{"compound": "AgInSe2", "space_group": "P42/m", "system": "-0.5% uniaxial strain along [100]", "method": "HSE06 hybrid DFT", "calculated band gap [eV]": 3.20, "lab value": "unstrained AgInSe2 (chalcopyrite, I-42d): band gap 1.24 eV"}
{"compound": "Fe2AgIn3", "space_group": "P4/mmm, no. 123", "method": "LDA (VWN)", "calculated band gap [eV]": 0.00}